formula & system & theory & remark & result \\
\hline
amorphous InGaZnO4 (cooled at 3 K/ps) & Ga atom (bonded to 4 O; 2.57 Å from the defect) at interstitial H (charge +1; as a hydroxyl; nearest metals Zn at 2.4 Å, Zn at 2.4 Å, In at 2.5 Å, Ga at 2.6 Å and Ga at 2.9 Å) & HSE06 on r²SCAN geometries & such values missed their lab check; a learned potential made the glass; includes a lasting rearrangement of the glass & ⁷¹Ga quadrupole coupling constant (C_Q) -14.5 MHz \\
amorphous Ga2O3 & Ga atom (bonded to 4 O; 3.89 Å from the defect) at an O vacancy holding one H (charge -1; as H on metal; the missing O was bonded to 3 Ga; nearest metals Ga at 1.7 Å, Ga at 1.8 Å, Ga at 2.5 Å, Ga at 3.0 Å and Ga at 3.7 Å) & DFT (r2SCAN) & such values missed their lab check; a learned potential made the glass; metals trap two of the electrons, and in HSE06 such forms are almost never as stable as charge +1 & ⁷¹Ga quadrupole coupling constant (C_Q) -20.9 MHz; asymmetry parameter of the nuclear quadrupole interaction 0.71 \\